Simulation summary

crystal & system & method & remark & tungsten 4f7/2 electron binding energy below the Fermi level after calibration against a single experimental peak [eV] & ΔE$_{B}$(W 4f7/2) relative to the substrate line [eV] \\
\hline
bare W(110) surface & surface W atom (bonded to H and 10 W; level with the adsorbate-free surface's top heavy atom; one of 2 alike) beside reacted Hf(NMe2)4 (split into C8H23HfN4 (on W) and H (on W)), adsorbed at a surface density of 0.88 × 10¹⁴ per cm² & PBEsol ΔSCF on r²SCAN+rVV10 geometries & its lab check passed, but had no case like this; other products may be lower & 31.17 & -0.22 \\